{"compound": "vacant O site in amorphous In–La oxide (In:La = 5:1)", "system": "site mean", "method": "HSE06", "remark": "a learned potential made the glass; not checked against measurements", "Em,min for one vacancy hop, q = +2 [eV]": 0.36}
{"compound": "t-HfO2:Na (P42/nmc) with 6.25% Na on the cation sublattice and 4.69% charge-compensating V_O on the O sublattice", "system": "unstressed, disorder represented by a single Hf30Na2O61 quasirandom cell", "method": "r2SCAN+rVV10", "remark": "this method missed its lab check; the tetragonal cell is distorted, and is tetragonal only on average", "ΔE vs. Pca2_1 [meV per formula unit]": -43.6}
{"compound": "O vacancy with added H near the amorphous HfO2/amorphous SiO2 interface", "system": "0.8 angstroms inside the SiO2 (amorphous) from interface 1", "method": "HSE06", "remark": "one site in one model; the passivant doesn't stay bonded at the defect", "integrated spin density in charge state +3 [Bohr magnetons]": 0.00, "closest-neighbor bond length of the H atom, to O, charge state +3 [Å]": 0.992, "intrinsic atomic orbital (IAO) partial charge of H in charge state +3 [e]": 0.39}
{"compound": "SiH2Cl2* dissociation to SiH2Cl* and Cl* on N(CH3)2-precovered (3.7 nm⁻²), Si-terminated C54-TiSi2(111)", "system": "1.36 nm² surface supercell", "method": "harmonic transition-state theory on optB88-vdW//rev-vdW-DF2", "remark": "the same calculation in rev-vdW-DF2 missed its lab check on clean surfaces' barriers; the layer rearranges into a higher form than its reference, and a lower one may exist; any barrier to entering the layer is left out", "log10 of the reactive uptake coefficient at 300 °C, excluding site blocking by the layer": -9.4}
{"compound": "the reaction AlI3* → AlI2* + I* on Al/Ni-terminated NiAl(110) precovered with 2.4 acac per nm²", "system": "1.64 nm² cell, acac: acetylacetonate", "method": "harmonic transition-state theory on r2SCAN+rVV10//rev-vdW-DF2", "remark": "the same calculation in rev-vdW-DF2 missed its lab check on clean surfaces' barriers; it may split as it lands; the saddle has no imaginary mode on a rigid slab; DFT didn't follow the whole path; may be too fast, as any rise to the separated fragments isn't counted", "log10 k_fwd (s⁻¹) at 200 °C": 12.0, "log10 k_fwd (s⁻¹) at 300 °C": 12.1, "log10 k_fwd (s⁻¹) at 400 °C": 12.1}
{"compound": "Sb adatom on Mo(211)", "method": "transition-state theory on PBEsol with r2SCAN+rVV10's prefactor", "remark": "the same calculation in r2SCAN+rVV10 missed its lab check on barriers", "Γ_hop per path in the easiest direction at 25 °C [s⁻¹]": 8200, "Γ_hop per path in the easiest direction at 100 °C [s⁻¹]": 390000, "Γ_hop per path in the easiest direction at 250 °C [s⁻¹]": 3.1e+07, "Γ_hop per path in the easiest direction at 400 °C [s⁻¹]": 3.6e+08}
{"compound": "m-zirconium(IV) oxide", "system": "Zr-site Ca adjacent to Zr-site Ta, charge -2, spin 1/2, about C1 symmetry, nucleus: Zr with 7 O at 1.98 to 2.34 Å, 3.9 Å from the atom with the most spin", "method": "PBEsol on HSE06 geometries", "spin density integrated over the atom's Voronoi cell [electrons]": 0.052}
{"compound": "sinoite (disilicon dinitride oxide)", "system": "Si-site Ge, net magnetization 0 μB (q = 0), 1 μB (q = -1)", "method": "r2SCAN", "remark": "one charge is never the lowest (negative U); from an extrapolated curve; such values missed their lab check", "structural relaxation energy of the q = -1 state from the atomic positions of the q = 0 state [eV]": 1.83, "dimensionless Huang–Rhys coupling constant S for the defect relaxing in charge state -1 from its charge 0 geometry": 45}
{"compound": "gas-phase ligand exchange MoO2(acac)2 + BCl3 → MoO2(acac)Cl + BCl2OC(CH3)(CHC(CH3)(O))", "system": "acac: acetylacetonate", "method": "ωB97M-V//ωB97X-D3(BJ)", "remark": "not checked against measurements", "H(products) − H(reactants) at 298 K [kJ/mol]": -80.8, "ΔrG(100 °C, 1 bar) [kJ/mol]": -87.0, "ΔrG(200 °C, 1 bar) [kJ/mol]": -88.7, "ΔrG(300 °C, 1 bar) [kJ/mol]": -90.3, "ΔrG(400 °C, 1 bar) [kJ/mol]": -91.9}
{"compound": "amorphous In-Zn oxide (In:Zn = 1:2)", "system": "O atom (bonded to 2 In and 2 Zn at 1.98 to 2.23 Å), defect-free, quenched sample 6", "method": "r2SCAN", "remark": "such values missed their lab check; a learned potential made the glass", "oxygen-17 quadrupolar coupling C_Q [MHz]": 4.43, "asymmetry ηQ of the quadrupole coupling tensor": 0.31}
{"compound": "amorphous Ga-Zn mixed oxide with a molar Ga-to-Zn ratio of 1:5", "system": "interstitial H (charge +1)", "method": "r2SCAN", "remark": "not checked against measurements; a learned potential made the glass; without the cell's charged background, about 0.2 eV higher per unit of positive charge; with the core hole its sign may differ; some sites include a lasting rearrangement of the glass", "initial-state O 1s binding energy shift (averaged over non-hydroxyl O within 4 Å of the defect, relative to the same atoms in the defect-free structure, mean of 28 sites) [eV]": 0.08, "minimum over 28 defect sites of the mean initial-state O 1s core-level binding-energy shift of non-hydroxyl O atoms within 4 Å of the defect, relative to the same atoms without the defect [eV]": -0.10, "maximum over 28 defect sites of the mean initial-state O 1s core-level binding-energy shift of non-hydroxyl O atoms within 4 Å of the defect, relative to the same atoms without the defect [eV]": 0.21}
{"compound": "the reaction Ni(CH2CHCH2)(Cp)* → Ni(CH2CHCH)(Cp)* + H* on Ni-terminated δ-Ni2Si(100) (axes b < a < c) precovered with 22.9 Ni per nm²", "system": "1.05 nm² cell", "method": "r2SCAN+rVV10//rev-vdW-DF2", "remark": "the same calculation in rev-vdW-DF2 missed its lab check on clean surfaces' barriers; the barrier may be too high, as the path starts above the reactants' lowest state; may include the slab's own magnetism; the program warned about an electronic state", "saddle-point energy with respect to the gaseous reactant [eV]": -3.65}